Computed values

Compound & System & Theory & Remark & Result \\
\hline
cubic Rb2O(111)/tetragonal BaCu2O2(001) & - & r2SCAN+rVV10 & - & ideal work of separation 1.01 J/m²; minimum interfacial distance 1.78 angstrom; interfacial dipole -1.43 eV \\
cubic TaC(100)/tetragonal Nb5Te4(110) & - & r2SCAN+rVV10 & - & ideal work of separation 0.92 J/m²; minimum interfacial distance 2.16 angstrom; contact potential difference -0.13 eV \\
monoclinic Ta2O5(100)/rhombohedral AlF3(0001) & - & r2SCAN+rVV10 & - & ideal work of separation 1.41 J/m²; minimum interfacial distance 1.76 angstrom; interfacial dipole -1.94 eV \\
4H SiC(11-20)/orthorhombic CdP2(100) junction & - & r2SCAN+rVV10 with HSE06 band edges & - & valence-band edge of SiC above that of CdP2 -0.70 eV; conduction-band edge of SiC above that of CdP2 0.32 eV \\
cubic SrHg(110)/orthorhombic Ca3VN3(001) & - & r2SCAN+rVV10 & - & minimum interfacial distance 2.62 angstrom; interfacial dipole 0.18 eV \\
interface between a-Hf0.8Sr0.2O1.8 and GaN & - & dielectric-dependent PBE0 & a learned potential made the glass & calculated insulator band gap 6.338 eV \\
Fm-3m Ir(111) on P63mc BeO(0001)A & - & r2SCAN+rVV10 & this method failed a lab check: work of separation & ideal work of separation 1.17 J/m² \\
cubic CdF2(110)/orthorhombic AlGaN2(100) [wurtzite (11-20)] junction & - & r2SCAN+rVV10 with HSE06 band edges & - & valence-band edge of CdF2 above that of AlGaN2 -3.46 eV; conduction-band edge of CdF2 above that of AlGaN2 -2.62 eV \\
Be5Au on α-Ga2O3(0001) & - & r2SCAN with HSE06 band edges & this method failed its lab check & ΦBn -0.69 eV; ΦBp 5.32 eV \\
tetragonal MoSi2(001)/cubic InSb(110) & - & r2SCAN+rVV10 & - & minimum interfacial distance 2.62 angstrom; interfacial dipole 0.29 eV \\
Fm-3m SrS(100) on R3c Ag3AsS3(11-20) & - & r2SCAN+rVV10 & - & ideal work of separation 0.63 J/m²; minimum interfacial distance 2.35 angstrom; interfacial dipole -1.70 eV \\
junction between AlN and AlxGa1−xN (x = 0.5) grown on AlN(0001) & - & HSE06 + SOC & - & conduction-band edge of Al0.5Ga0.5N above that of AlN -0.822 eV; calculated Eg(AlN) 5.636 eV; calculated Eg(Al0.5Ga0.5N) 4.367 eV \\
cubic ZnTe(110)/orthorhombic BaCl2(100) & - & r2SCAN+rVV10 & - & ideal work of separation 0.42 J/m²; minimum interfacial distance 2.44 angstrom; interfacial dipole 0.60 eV \\
Sb-doped NiGe(212)/Ge(001) interface (Sb on Ge site) & incorporated dose: 1.55x10^14 at/cm2 & HSE06 & the contact is strongly strained; an idealized interface; the same calculation in r2SCAN failed its lab check & ΔE vs. main interface site (Ge site, Ge interior) 1.17 eV; energy for Ge-site substitution in the third atomic layer of Ge with respect to the main interfacial site 0.42 eV; substitutional impurity energy in the first atomic plane of germanium, referenced to the principal interfacial site 0.00 eV; energy at the Ge site in bulk NiGe relative to the main interface site 0.49 eV \\
orthorhombic Ni2Si(001)/orthorhombic ScAlN2(100) [wurtzite (11-20)] & - & r2SCAN+rVV10 & - & minimum interfacial distance 1.80 angstrom; interfacial dipole 2.60 eV \\
PtTe on a Si(110) substrate & - & r2SCAN & - & interface energy 0.06 J/m² \\